Calculated properties

| Formula | System | Theory | Remark | Result |
|---|---|---|---|---|
| gaseous Ru(C2Me2)(CO)4 | name: (2-butyne)tetracarbonylruthenium | binary-encounter-Bethe (BEB) theory on Hartree-Fock orbitals with an ωB97M-V threshold | not checked against measurements; Hartree-Fock's electronic state may differ from DFT's | maximum total ionisation cross section by electron impact 24.3 Å²; energy of the electron-impact ionisation cross-section maximum 86 eV |
| gaseous Co(PF3)2 | name: bis(trifluorophosphine)cobalt | binary-encounter-Bethe (BEB) theory on Hartree-Fock orbitals with an ωB97M-V threshold | not checked against measurements; its ionization threshold is unsure; Hartree-Fock's electronic state may differ from DFT's | maximum total ionisation cross section by electron impact 12.9 Å²; energy of the electron-impact ionisation cross-section maximum 114 eV |
| gaseous ZnO | name: zinc monoxide | binary-encounter-Bethe (BEB) theory on Hartree-Fock orbitals with an ωB97M-V threshold | not checked against measurements; its ionization threshold is unsure; spin-contaminated | maximum total ionisation cross section by electron impact 4.35 Å²; energy of the electron-impact ionisation cross-section maximum 90 eV |
| gaseous NbF5(AsH3) | name: (arsine)pentafluoroniobium | binary-encounter-Bethe (BEB) theory on Hartree-Fock orbitals with an ωB97M-V threshold | not checked against measurements; Hartree-Fock's electronic state may differ from DFT's | maximum total ionisation cross section by electron impact 11.8 Å²; energy of the electron-impact ionisation cross-section maximum 104 eV |
| gaseous RuFCl | name: chlorofluororuthenium | binary-encounter-Bethe (BEB) theory on Hartree-Fock orbitals with an ωB97M-V threshold | not checked against measurements; Hartree-Fock's electronic state may differ from DFT's | maximum total ionisation cross section by electron impact 8.31 Å²; energy of the electron-impact ionisation cross-section maximum 86 eV |
| gaseous AlH(NEtMe2) | name: (ethyldimethylamine)hydridoaluminium | binary-encounter-Bethe (BEB) theory on Hartree-Fock orbitals with an ωB97M-V threshold | not checked against measurements | maximum total ionisation cross section by electron impact 17.2 Å²; energy of the electron-impact ionisation cross-section maximum 66 eV |
| gaseous InMe2Ph | name: dimethyl(phenyl)indium | binary-encounter-Bethe (BEB) theory on Hartree-Fock orbitals with an ωB97M-V threshold | not checked against measurements | maximum total ionisation cross section by electron impact 22.7 Å²; energy of the electron-impact ionisation cross-section maximum 74 eV |
| gaseous IrS2 | name: iridium disulfide | binary-encounter-Bethe (BEB) theory on Hartree-Fock orbitals with an ωB97M-V threshold | not checked against measurements; Hartree-Fock's electronic state may differ from DFT's; spin-contaminated | maximum total ionisation cross section by electron impact 12.0 Å²; energy of the electron-impact ionisation cross-section maximum 67 eV |
| gaseous SnH3Me | name: trihydrido(methyl)tin | binary-encounter-Bethe (BEB) theory on Hartree-Fock orbitals with an ωB97M-V threshold | not checked against measurements | maximum total ionisation cross section by electron impact 8.21 Å²; energy of the electron-impact ionisation cross-section maximum 62 eV |
| gaseous NbOF | name: fluorooxoniobium | binary-encounter-Bethe (BEB) theory on Hartree-Fock orbitals with an ωB97M-V threshold | not checked against measurements; Hartree-Fock's electronic state may differ from DFT's | maximum total ionisation cross section by electron impact 6.72 Å²; energy of the electron-impact ionisation cross-section maximum 90 eV |
| gaseous TaCl5(NCMe) | name: (acetonitrile)pentachlorotantalum | binary-encounter-Bethe (BEB) theory on Hartree-Fock orbitals with an ωB97M-V threshold | not checked against measurements; its ionization threshold is unsure; Hartree-Fock's electronic state may differ from DFT's | maximum total ionisation cross section by electron impact 24.7 Å²; energy of the electron-impact ionisation cross-section maximum 74 eV |
| gaseous Si(SiH3)Cl | name: chloro(silyl)silicon | binary-encounter-Bethe (BEB) theory on Hartree-Fock orbitals with an ωB97M-V threshold | not checked against measurements | maximum total ionisation cross section by electron impact 11.3 Å²; energy of the electron-impact ionisation cross-section maximum 59 eV |
| gaseous MoF5(NHMe) | name: pentafluoro(methylamido)molybdenum | binary-encounter-Bethe (BEB) theory on Hartree-Fock orbitals with an ωB97M-V threshold | not checked against measurements; Hartree-Fock's electronic state may differ from DFT's | maximum total ionisation cross section by electron impact 12.2 Å²; energy of the electron-impact ionisation cross-section maximum 112 eV |
| gaseous SiH2(OiPr) | name: dihydrido(isopropoxo)silicon | binary-encounter-Bethe (BEB) theory on Hartree-Fock orbitals with an ωB97M-V threshold | not checked against measurements | maximum total ionisation cross section by electron impact 13.0 Å²; energy of the electron-impact ionisation cross-section maximum 75 eV |
| gaseous Mo(CO)4(N2) | name: tetracarbonyl(dinitrogen)molybdenum | binary-encounter-Bethe (BEB) theory on Hartree-Fock orbitals with an ωB97M-V threshold | not checked against measurements; its ionization threshold is unsure; Hartree-Fock's electronic state may differ from DFT's | maximum total ionisation cross section by electron impact 18.4 Å²; energy of the electron-impact ionisation cross-section maximum 89 eV |
| gaseous Sb(NMe2)3 | name: tris(dimethylamido)antimony | binary-encounter-Bethe (BEB) theory on Hartree-Fock orbitals with an ωB97M-V threshold | not checked against measurements | maximum total ionisation cross section by electron impact 27.5 Å²; energy of the electron-impact ionisation cross-section maximum 74 eV |
| gaseous tBuNH2 | name: tert-butylamine | binary-encounter-Bethe (BEB) theory on Hartree-Fock orbitals with an ωB97M-V threshold | - | maximum total ionisation cross section by electron impact 13.2 Å² |
| gaseous MgH(vinyl) | name: hydrido(vinyl)magnesium | binary-encounter-Bethe (BEB) theory on Hartree-Fock orbitals with an ωB97M-V threshold | not checked against measurements | maximum total ionisation cross section by electron impact 8.66 Å²; energy of the electron-impact ionisation cross-section maximum 60 eV |
| gaseous NF2Cl | name: chlorodifluoroamine | binary-encounter-Bethe (BEB) theory on Hartree-Fock orbitals with an ωB97M-V threshold | not checked against measurements | maximum total ionisation cross section by electron impact 6.19 Å²; energy of the electron-impact ionisation cross-section maximum 100 eV |
| gaseous AlI2 | name: aluminium diiodide | binary-encounter-Bethe (BEB) theory on Hartree-Fock orbitals with an ωB97M-V threshold | not checked against measurements | maximum total ionisation cross section by electron impact 13.9 Å²; energy of the electron-impact ionisation cross-section maximum 51 eV |
| gaseous WO2H2 | name: dihydridodioxotungsten | binary-encounter-Bethe (BEB) theory on Hartree-Fock orbitals with an ωB97M-V threshold | not checked against measurements; Hartree-Fock's electronic state may differ from DFT's | maximum total ionisation cross section by electron impact 7.22 Å²; energy of the electron-impact ionisation cross-section maximum 89 eV |
| gaseous Ga(EtCp)Me | name: (ethylcyclopentadienyl)(methyl)gallium | binary-encounter-Bethe (BEB) theory on Hartree-Fock orbitals with an ωB97M-V threshold | not checked against measurements | maximum total ionisation cross section by electron impact 22.3 Å²; energy of the electron-impact ionisation cross-section maximum 72 eV |
| gaseous PtH | name: platinum monohydride | binary-encounter-Bethe (BEB) theory on Hartree-Fock orbitals with an ωB97M-V threshold | not checked against measurements; its ionization threshold is unsure; Hartree-Fock's electronic state may differ from DFT's | maximum total ionisation cross section by electron impact 7.24 Å²; energy of the electron-impact ionisation cross-section maximum 68 eV |
| gaseous BF3(SMe2) | name: (dimethyl sulfide)trifluoroboron | binary-encounter-Bethe (BEB) theory on Hartree-Fock orbitals with an ωB97M-V threshold | not checked against measurements | maximum total ionisation cross section by electron impact 12.3 Å²; energy of the electron-impact ionisation cross-section maximum 93 eV |
| gaseous CF2=C=CF2 | name: tetrafluoroallene | binary-encounter-Bethe (BEB) theory on Hartree-Fock orbitals with an ωB97M-V threshold | - | maximum total ionisation cross section by electron impact 8.26 Å² |
| gaseous InMe2(CH2tBu) | name: dimethyl(neopentyl)indium | binary-encounter-Bethe (BEB) theory on Hartree-Fock orbitals with an ωB97M-V threshold | not checked against measurements | maximum total ionisation cross section by electron impact 23.5 Å²; energy of the electron-impact ionisation cross-section maximum 74 eV |
| gaseous RuOCl2 | name: dichlorooxoruthenium | binary-encounter-Bethe (BEB) theory on Hartree-Fock orbitals with an ωB97M-V threshold | not checked against measurements; Hartree-Fock's electronic state may differ from DFT's; a ground state's spin is unsure | maximum total ionisation cross section by electron impact 11.1 Å²; energy of the electron-impact ionisation cross-section maximum 80 eV |
| gaseous C2H3F | name: fluoroethylene | binary-encounter-Bethe (BEB) theory on Hartree-Fock orbitals with an ωB97M-V threshold | - | maximum total ionisation cross section by electron impact 5.35 Å² |
| gaseous MoCp2Br2 | name: dibromobis(cyclopentadienyl)molybdenum | binary-encounter-Bethe (BEB) theory on Hartree-Fock orbitals with an ωB97M-V threshold | not checked against measurements; Hartree-Fock's electronic state may differ from DFT's | maximum total ionisation cross section by electron impact 34.7 Å²; energy of the electron-impact ionisation cross-section maximum 68 eV |
| gaseous Pt(PF3)4 | name: tetrakis(trifluorophosphine)platinum | binary-encounter-Bethe (BEB) theory on Hartree-Fock orbitals with an ωB97M-V threshold | not checked against measurements; Hartree-Fock's electronic state may differ from DFT's | maximum total ionisation cross section by electron impact 24.3 Å²; energy of the electron-impact ionisation cross-section maximum 110 eV |
| gaseous Hf(SH)3 | name: tris(sulfanyl)hafnium | binary-encounter-Bethe (BEB) theory on Hartree-Fock orbitals with an ωB97M-V threshold | not checked against measurements; Hartree-Fock's electronic state may differ from DFT's | maximum total ionisation cross section by electron impact 16.2 Å²; energy of the electron-impact ionisation cross-section maximum 62 eV |
| gaseous LaCl2(OMe) | name: dichloro(methoxo)lanthanum | binary-encounter-Bethe (BEB) theory on Hartree-Fock orbitals with an ωB97M-V threshold | not checked against measurements; Hartree-Fock's electronic state may differ from DFT's | maximum total ionisation cross section by electron impact 15.6 Å²; energy of the electron-impact ionisation cross-section maximum 74 eV |